| Formula | System | Method | Remark | Result |
|---|---|---|---|---|
| surface reaction MoF* + H* = Mo* + HF* on the (110) facet of Mo | - | optB88-vdW//rev-vdW-DF2 | the same calculation in rev-vdW-DF2 missed its lab check; the saddle is only one stage's, and another may be higher; DFT didn't follow the whole path | activation barrier from reactants adsorbed at infinite separation 1.87 eV |
| Ge(111), with one H on each top Ge atom | etch step (*Ge)SiHF2 + HCl(g) → *GeH + SiHClF2(g) (HCl breaking the last Si-Ge back bond), 1.25 nm² cell | rev-vdW-DF2//r2SCAN+rVV10 | r2SCAN+rVV10 missed its lab check on barriers | ΔE‡ relative to the adsorbed reactants 1.19 eV; saddle-point energy relative to the separated-reactant asymptote 1.00 eV; backward barrier from the surface-bound products 1.79 eV |
| Zn(C2H5)(acac) surface species on the (111) facet of Rh | acac: acetylacetonate | rev-vdW-DF2 | - | max. C-O bond length (adsorbate) 1.37 Å |
| (100)-oriented silicon (2×1 surface, 1 NH2 + 1 H on each dimer, all NH2 on one side of the dimer row) | etch step (*Si)2(*SiH)Si(NH2) + HF(g) + H2O(g) → (*Si)2SiF(NH2) + *SiH2 + H2O(g) (HF breaking the Si-Si dimer bond, with H2O as the proton's relay), 1.18 nm² surface cell | r2SCAN+rVV10 | - | zero-point energy correction to the barrier relative to the adsorbed reactant -0.12 eV; change in zero-point energy from the separated reactants to the transition state 0.07 eV; zero-point energy correction to the co-adsorption energy of the two reactant molecules 0.19 eV; zero-point energy correction to the reaction energy from separated reactants to separated products 0.03 eV |